Crystal & Space group & System & Functional & Result \\
\hline
In2TeSe & P63mc & sheet, 2 layers & MACE-MPA-0+D3(BJ) (machine-learned potential) & cleavage energy 0.31 J/m² \\
Ge3SeTe2 & P3m1 & (11-20)-oriented surface, 6.1 Å film & DFT-PBEsol & surface energy 0.45 J/m² \\
MoZrO4 & Cmmm & neutral molybdenum vacancy defect (VMo), 24-atom cell, from the pure elements & DFT-PBEsol & formation energy 0.95 eV \\
Pb2RuMgO6 & C2/m & gallium incorporated on the lead sublattice (GaPb), 1 in 6 & PBEsol+DMFT & largest lasting moment of a d shell in the paramagnet 2.203 μB; largest instantaneous moment of a d shell 2.559 μB \\
SbAs3N4O4 & P1 & - & DFT-r2SCAN & shear modulus (Hill average) 22.45 GPa; Young's modulus (Hill average) 56.43 GPa; energy of mixing from SbNO and AsNO in the Cc structure 1.096 meV/atom; Poisson's ratio (Hill average) 0.257; longitudinal speed of sound in a polycrystal 4.136 km/s; transverse speed of sound in a polycrystal 2.366 km/s \\
LuLiTe2 & R-3m & (11-20)-oriented surface, 6.3 Å film & DFT-r2SCAN & ionization potential 4.63 eV \\
Sc3Te2Se2 & C2/m & - & DFT-r2SCAN & volume 25.4 Å³ per atom \\
BiMnCaSrO6 & Cm & - & AM05 & net magnetic moment 0.30 μB per atom \\